tetragonal In2GeTe (I-42d, #122) ((001) biaxial strain, ε = +0.8%) was studied in HSE06, where its theoretical minimum direct band gap equals 0.395 eV.

Within TM, InAl4SbAs4 (Imm2) (+0.5% biaxial strain in the (001) plane) is found to have an elastic strain energy of 0.349 meV/atom and a half-trace of the in-plane stress tensor (compression negative) of 0.460 GPa.

Within PET-OMat-S (machine-learned potential), cubic SnInSb (F-43m, #216) (remark: without LO-TO splitting) is found to have a highest phonon wavenumber at q = 0 (without LO–TO splitting) of 89 1/cm.

orthorhombic KC (Immm, #71) was studied in r2SCAN, where its lowest optical-branch frequency at the BZ center (negative for an imaginary mode) equals 115.9 1/cm.

Within r2SCAN, KNaRbIrH6 (F-43m) is found to have a theoretical band gap of 4.02 eV.

Within LDA, tetragonal BaO2 (I4/mmm) (+1.5% uniaxial strain along [001]) is found to have a static dielectric constant ε_0 of 13.7. As measured, unstrained BaO2 (C11, I4/mmm) has a static permittivity of 10.7 (at 2 MHz).

monoclinic Cd3LiRbO4 (Cm, #8) (ε_[010] = -0.5%, uniaxial) was studied in evGW0@r²SCAN, where its theoretical band gap equals 1.99 eV.

Within PBEsol, orthorhombic NbRuCN (Amm2, #38) is found to have a theoretical band gap of 0.00 eV.

trigonal Al2NP (P3m1, #156) was studied in PBEsol, where its atomic volume equals 15.0 A^3/atom.

Within PBEsol on HSE06 bands + spin-orbit coupling, orthorhombic ordered In0.25Ga0.75N (Pmm2, #25) (pressure: 16 GPa) is found to have a one-third of the trace of the electron mobility tensor at 300 K of 1352 cm²/(V s) and a Tr(μ_h)/3 at T = 300 K of 70.47 cm²/(V s).

tetragonal ZrK2Br5I (I4mm, #107) was studied in HSE06, where its density equals 3.398 g/cm3, its average nearest-neighbor distance ⟨d_NN⟩ equals 2.846 angstrom, its lattice parameter a equals 7.623 angstrom, its c lattice constant equals 11.70 angstrom and its mean distance d_avg of the 12 nearest atoms from the K site equals 3.958 angstrom.

Within r²SCAN+D3(BJ)-ATM, orthorhombic ordered In0.25Ga0.5Al0.25As (Pmm2, #25) ((100) biaxial strain, ε = +1.6%) is found to have a theoretical minimum direct band gap of 0.766 eV.

CaO (P63/mmc) was studied in vdW-DF2, where its lowest optical-branch frequency at the BZ center (negative for an imaginary mode) equals 196.3 1/cm.

tetragonal InAsS4 (I-4, #82) was studied in r2SCAN, where its effective mass of electrons equals 0.88 m0.

cubic GaAu2Mn (Fm-3m, #225) (ε_[110] = -1.2%, uniaxial) was studied in r2SCAN, where its net magnetic moment μ equals 1.04 μB per atom.

tetragonal Ga2CaSiN4 (I-42m, #121) was studied in PBEsol, where its atomic volume equals 11.7 A^3/atom.